Computed values

r2SCAN meta-GGA gives In for Si in plane 1 (site 1, with 1 Ti and 4 Si as neighbours) at a contact of amorphous Ti0.50Si0.50 on Si, sample 10 a change in volume relative to the undoped structure of 8.88 Å3, a residual energy E_res after removing the dopant of 0.00054 eV and a magnitude of the residual volume change ΔV_res after dopant removal of 0.040 Å3. HSE06 hybrid DFT predicts that O hopping along Si⁰-Si¹⁺-O at a Si(001)/SiO2 interface, model A (entry 16: Si-Si 2.34 Å, Si-O-Si 139°) has a formation energy (reference: atom in c-Si) of -0.37 eV and a reaction energy of the hop of 4.46 eV. r2SCAN meta-GGA predicts that the C-doped Ru (21-30) GB (substitutional, loose site) has a segregation energy per point defect of 1.15 eV, a grain boundary energy of 2.47 J/m², an excess volume of 0.763 angstrom and a specific resistance of 1.000 fΩ m². r2SCAN (four layers) gives an O adlayer on a monolayer Pt film on Pd(111) under an imposed strain of +2% an adsorption energy of oxygen on increasing the coverage from 1/2 to 1 ML of 0.29 eV.